DFT results

We ran r²SCAN on an O atom (bonded to 1 In and 2 Ga; 3.58 Å from the defect) at interstitial H (charge -1; as a hydroxyl; nearest metals Ga at 2.4 Å, Ga at 2.5 Å, In at 2.6 Å, Ga at 2.7 Å and In at 2.9 Å) in a-In–Ga–Zn–O with cation ratio In:Ga:Zn = 2:3:1 (remark: such values missed their lab check; a learned potential made the glass; it may ionize in a larger cell; metals trap two of the electrons, and in HSE06 such forms are almost never as stable as charge +1) and found that its quadrupole coupling C_Q of ¹⁷O is 4.39 MHz and its field-gradient asymmetry η is 0.59.
When an O atom (bonded to 4 Zn; 3.38 Å from the defect) at interstitial H (charge -1; as a hydroxyl; nearest metals Zn at 2.4 Å, Zn at 2.6 Å, Zn at 2.6 Å, Zn at 2.6 Å and Zn at 2.7 Å) in amorphous gallium-zinc oxide (1:2 Ga:Zn) is calculated with LAK on r2SCAN geometries (remark: such values missed their lab check; a learned potential made the glass; metals trap two of the electrons, and in HSE06 such forms are almost never as stable as charge +1; includes a lasting rearrangement of the glass), the quadrupole coupling C_Q of ¹⁷O is 1.04 MHz.
When an O atom (bonded to 1 In and 2 Ga; 3.84 Å from the defect) at an O vacancy holding one H (charge -1; as H on metal; the missing O was bonded to 2 In and 1 Ga; nearest metals Ga at 1.9 Å, In at 2.3 Å, In at 2.5 Å, In at 3.6 Å and Ga at 3.7 Å) in amorphous indium-gallium oxide (1:1 In:Ga) is calculated with HSE06 on r2SCAN geometries (remark: such values missed their lab check; a learned potential made the glass; it may ionize in a larger cell; metals trap two of the electrons, and in HSE06 such forms are almost never as stable as charge +1), the quadrupole coupling C_Q of ¹⁷O is 4.75 MHz.
When an O atom (neighbours Ga at 1.80 Å (which has 4 O), Ga at 1.82 Å (3 O); 3.84 Å from the defect) at an O vacancy holding one H (charge -1; as H on metal; the missing O was bonded to 2 In, 1 Ga and 1 Zn; nearest metals Zn at 2.0 Å, Ga at 2.1 Å, In at 2.3 Å, In at 2.5 Å and In at 3.2 Å) in a-In–Ga–Zn–O with cation ratio In:Ga:Zn = 3:1:1 is calculated with r²SCAN (remark: such values missed their lab check; a learned potential made the glass; it may ionize in a larger cell; metals trap two of the electrons, and in HSE06 such forms are almost never as stable as charge +1), the quadrupole coupling C_Q of ¹⁷O is 4.34 MHz and the field-gradient asymmetry η is 0.80.
We ran r²SCAN on an O atom (bonded to 3 In and 1 Ga; 2.88 Å from the defect) at interstitial H (charge -1; as a hydroxyl; nearest metals In at 2.6 Å, Zn at 2.6 Å, Zn at 2.6 Å, In at 2.7 Å and In at 2.8 Å) in a-In–Ga–Zn–O with cation ratio In:Ga:Zn = 2:1:2 (remark: such values missed their lab check; a learned potential made the glass; it may ionize in a larger cell; metals trap two of the electrons, and in HSE06 such forms are almost never as stable as charge +1) and found that its quadrupole coupling C_Q of ¹⁷O is 1.51 MHz and its field-gradient asymmetry η is 0.28.
We ran r²SCAN on an O atom (bonded to 2 In and 1 Zn; 3.90 Å from the defect) at interstitial H (charge -1; as a hydroxyl; nearest metals Zn at 2.4 Å, In at 2.6 Å, In at 2.7 Å, Ga at 2.9 Å and Zn at 2.9 Å) in a-In–Ga–Zn–O with cation ratio In:Ga:Zn = 1:1:2 (remark: such values missed their lab check; a learned potential made the glass; it may ionize in a larger cell; metals trap two of the electrons, and in HSE06 such forms are almost never as stable as charge +1; includes a lasting rearrangement of the glass) and found that its quadrupole coupling C_Q of ¹⁷O is 3.56 MHz and its field-gradient asymmetry η is 0.37.
We ran LAK on r2SCAN geometries on an O atom (bonded to 2 In and 1 Ga; to 3 In and 1 Ga without the defect; 2.52 Å from the defect) at an O vacancy (charge +2; the missing O was bonded to 3 In; nearest metals In at 2.3 Å, In at 2.6 Å, Ga at 2.9 Å, In at 3.3 Å and Ga at 3.4 Å) in amorphous indium-gallium oxide (2:1 In:Ga) (remark: such values missed their lab check; a learned potential made the glass) and found that its quadrupole coupling C_Q of ¹⁷O is 5.04 MHz.
We ran LAK on r2SCAN geometries on an O atom (bonded to 2 In, 1 Ga and 1 Zn at 1.85 to 2.30 Å) in amorphous InGaZnO4 cooled from the melt at 3 K/ps (defect-free, melt-quenched sample 6) (remark: such values missed their lab check; a learned potential made the glass) and found that its quadrupole coupling C_Q of ¹⁷O is 1.76 MHz.
We ran HSE06 on r2SCAN geometries on an O atom (bonded to 1 In and 2 Ga; to 3 Ga without the defect; 3.82 Å from the defect) at an O vacancy (charge +2; the missing O was bonded to 2 Ga; nearest metals Ga at 1.9 Å, Ga at 2.7 Å, Ga at 2.8 Å, In at 2.8 Å and Ga at 3.1 Å) in amorphous In-Ga oxide (In:Ga = 1:2) (remark: such values missed their lab check; a learned potential made the glass) and found that its quadrupole coupling C_Q of ¹⁷O is 3.82 MHz.
When an O atom (bonded to 4 In; 3.21 Å from the defect) at an O vacancy with one H 2.5 Å away (charge -1; as H on metal; the missing O was bonded to 4 In; the metals nearest to the vacant site are In at 1.9 Å, In at 2.0 Å, In at 2.0 Å, In at 2.4 Å and In at 3.7 Å) in a-In–Ga–Zn–O with cation ratio In:Ga:Zn = 4:1:1 is calculated with LAK on r2SCAN geometries (remark: such values missed their lab check; a learned potential made the glass; the structure isn't a minimum in HSE06; it may ionize in a larger cell; metals trap two of the electrons, and in HSE06 such forms are almost never as stable as charge +1; includes a lasting rearrangement of the glass), the quadrupole coupling C_Q of ¹⁷O is -2.12 MHz.
We ran LAK on r2SCAN geometries on an O atom (bonded to 4 Zn; 3.78 Å from the defect) at an O vacancy holding one H (charge -1; as H on metal; the missing O was bonded to 1 In and 3 Zn; nearest metals Zn at 1.8 Å, Zn at 2.0 Å, Zn at 2.2 Å, In at 2.7 Å and Zn at 3.0 Å) in amorphous indium-zinc oxide (1:5 In:Zn) (remark: such values missed their lab check; a learned potential made the glass; it may ionize in a larger cell; metals trap two of the electrons, and in HSE06 such forms are almost never as stable as charge +1; includes a lasting rearrangement of the glass) and found that its quadrupole coupling C_Q of ¹⁷O is 2.88 MHz.
We ran HSE06 on r2SCAN geometries on an O atom (bonded to 1 In and 2 Ga; to 2 In and 2 Ga without the defect; 2.59 Å from the defect) at interstitial H (charge -1; as a hydroxyl; nearest metals Ga at 2.3 Å, Ga at 2.5 Å, In at 2.6 Å, In at 3.1 Å and In at 3.2 Å) in amorphous In-Ga-Zn oxide (In:Ga:Zn = 3:2:1) (remark: such values missed their lab check; a learned potential made the glass; metals trap two of the electrons, and in HSE06 such forms are almost never as stable as charge +1; includes a lasting rearrangement of the glass) and found that its quadrupole coupling C_Q of ¹⁷O is 5.68 MHz.
When an O atom (bonded to 2 In and 2 Zn; 2.65 Å from the defect) at interstitial H (charge -1; as a hydroxyl; nearest metals In at 2.7 Å, Zn at 2.7 Å, Ga at 2.8 Å, Zn at 2.8 Å and Zn at 3.3 Å) in a-In–Ga–Zn–O with cation ratio In:Ga:Zn = 5:1:6 is calculated with HSE06 on r2SCAN geometries (remark: such values missed their lab check; a learned potential made the glass; it may ionize in a larger cell; metals trap two of the electrons, and in HSE06 such forms are almost never as stable as charge +1), the quadrupole coupling C_Q of ¹⁷O is 6.11 MHz.
We ran HSE06 on r2SCAN geometries on an O atom (bonded to 1 In and 2 Ga; 3.31 Å from the defect) at an O vacancy holding one H (charge +1; as H on metal; the missing O was bonded to 1 In and 2 Ga; nearest metals Ga at 1.7 Å, In at 2.2 Å, Ga at 2.8 Å, Ga at 3.0 Å and Ga at 3.3 Å) in amorphous indium-gallium oxide (1:5 In:Ga) (remark: such values missed their lab check; a learned potential made the glass; includes a lasting rearrangement of the glass; the sign means little, as η is near 1) and found that its quadrupole coupling C_Q of ¹⁷O is 5.29 MHz.
We ran LAK on r2SCAN geometries on an O atom (bonded to 3 In; to 4 In without the defect; 3.49 Å from the defect) at interstitial H (charge -1; as a hydroxyl; nearest metals In at 2.5 Å, In at 2.6 Å, In at 2.8 Å, In at 2.9 Å and In at 3.3 Å) in amorphous In2O3 (remark: such values missed their lab check; a learned potential made the glass; it may ionize in a larger cell; metals trap two of the electrons, and in HSE06 such forms are almost never as stable as charge +1) and found that its quadrupole coupling C_Q of ¹⁷O is 4.32 MHz.
We ran LAK on r2SCAN geometries on an O atom (bonded to 1 Ga and 2 Zn; 3.09 Å from the defect) at interstitial H (charge -1; as H on metal; nearest metals Zn at 1.6 Å, Zn at 1.7 Å, Ga at 3.0 Å, Ga at 3.1 Å and Zn at 3.6 Å) in a-In–Ga–Zn–O with cation ratio In:Ga:Zn = 1:1:4 (remark: such values missed their lab check; a learned potential made the glass; usually not the lowest form at this charge) and found that its quadrupole coupling C_Q of ¹⁷O is 4.13 MHz.
When an O atom (bonded to 1 In, 1 Ga and 2 Zn; 3.78 Å from the defect) at interstitial H (charge -1; as a hydroxyl; nearest metals Zn at 2.6 Å, Zn at 2.6 Å, Zn at 2.6 Å, Ga at 2.6 Å and Zn at 2.8 Å) in a-In–Ga–Zn–O with cation ratio In:Ga:Zn = 1:3:6 is calculated with HSE06 on r2SCAN geometries (remark: such values missed their lab check; a learned potential made the glass; it may ionize in a larger cell; metals trap two of the electrons, and in HSE06 such forms are almost never as stable as charge +1; includes a lasting rearrangement of the glass), the quadrupole coupling C_Q of ¹⁷O is 1.76 MHz.
We ran LAK on r2SCAN geometries on an O atom (bonded to 3 In and 1 Ga; 3.89 Å from the defect) at interstitial H (charge +1; as a hydroxyl; nearest metals In at 2.5 Å, In at 2.7 Å, In at 2.9 Å, In at 3.0 Å and In at 3.1 Å) in amorphous indium-gallium oxide (3:1 In:Ga) (remark: such values missed their lab check; a learned potential made the glass) and found that its quadrupole coupling C_Q of ¹⁷O is 4.53 MHz.
We ran LAK on r2SCAN geometries on an O atom (bonded to 2 In and 2 Zn; 3.98 Å from the defect) at interstitial H (charge -1; as H on metal; nearest metals In at 1.8 Å, Zn at 2.6 Å, In at 3.1 Å, Zn at 3.1 Å and Zn at 3.1 Å) in amorphous indium-zinc oxide (1:1 In:Zn) (remark: such values missed their lab check; a learned potential made the glass; usually not the lowest form at this charge) and found that its quadrupole coupling C_Q of ¹⁷O is -3.09 MHz.
When an O atom (bonded to 2 Ga and 1 Zn at 1.81 to 2.09 Å) in amorphous gallium-zinc oxide (2:1 Ga:Zn) (defect-free, melt-quenched sample 3) is calculated with r2SCAN with semicore states (remark: such values missed their lab check; a learned potential made the glass), the quadrupole coupling C_Q of ¹⁷O is 5.86 MHz.
We ran LAK on r2SCAN geometries on an O atom (neighbours Zn at 1.89 Å (which has 4 O), Zn at 1.93 Å (3 O), Zn at 2.00 Å (4 O), Zn at 2.24 Å (4 O); 2.97 Å from the defect) at an O vacancy holding one H (charge +1; as H on metal; the missing O was bonded to 4 Zn; nearest metals Zn at 1.9 Å, Zn at 1.9 Å, Zn at 2.4 Å, Zn at 3.1 Å and Zn at 3.2 Å) in amorphous In-Zn oxide (In:Zn = 1:2) (remark: such values missed their lab check; a learned potential made the glass; the sign means little, as η is near 1) and found that its quadrupole coupling C_Q of ¹⁷O is -3.43 MHz and its field-gradient asymmetry η is 0.99.
When an O atom (bonded to 2 In and 2 Zn; 2.48 Å from the defect) at interstitial H (charge -1; as H on metal; nearest metals In at 1.9 Å, In at 2.0 Å, In at 2.9 Å, Zn at 3.1 Å and Zn at 3.4 Å) in amorphous indium-zinc oxide (5:1 In:Zn) is calculated with r²SCAN (remark: such values missed their lab check; a learned potential made the glass; usually not the lowest form at this charge), the quadrupole coupling C_Q of ¹⁷O is 2.58 MHz and the field-gradient asymmetry η is 0.57.
We ran r²SCAN on an O atom (bonded to 3 Ga; 3.93 Å from the defect) at an O vacancy with one H 2.0 Å away (charge -1; as H on metal; the missing O was bonded to 3 Ga; the metals nearest to the vacant site are Ga at 1.2 Å, Ga at 1.5 Å, Ga at 2.9 Å, Ga at 3.3 Å and Ga at 3.5 Å) in amorphous Ga-Zn oxide (Ga:Zn = 5:1) (remark: such values missed their lab check; a learned potential made the glass; metals trap two of the electrons; includes a lasting rearrangement of the glass) and found that its quadrupole coupling C_Q of ¹⁷O is 5.98 MHz and its field-gradient asymmetry η is 0.83.
We ran LAK on r2SCAN geometries on an O atom (bonded to 3 In and 1 Zn; 3.40 Å from the defect) at an O vacancy with one H 3.8 Å away (charge -1; as H on metal; the missing O was bonded to 1 Ga and 2 Zn; the metals nearest to the vacant site are In at 1.6 Å, In at 1.8 Å, Zn at 1.9 Å, Zn at 3.5 Å and In at 3.6 Å) in a-In–Ga–Zn–O with cation ratio In:Ga:Zn = 5:1:3 (remark: such values missed their lab check; a learned potential made the glass; it may ionize in a larger cell; metals trap two of the electrons, and in HSE06 such forms are almost never as stable as charge +1) and found that its quadrupole coupling C_Q of ¹⁷O is 1.71 MHz.